Computed values

crystal & symmetry & functional & result \\
\hline
Sc3Pd4Ga & P4/mmm & DFT (r2SCAN) & resistivity times mean free path along worst axis 12.5 ×10⁻¹⁶ Ω m² \\
Fe$_8$CrSc$_3$ & #160 & DFT (r2SCAN) & resistivity times mean free path along worst axis 22.6 ×10⁻¹⁶ Ω m²; spin polarisation of current 65 % \\